Computed values

We ran DFT-r2SCAN on ZnCuBS3 (Cc) and found that its heat of formation is -0.6 eV atom⁻¹.
We ran PBE+U on FeLiF4 (P-421m) and found that its heat of formation is -2.8 eV atom⁻¹.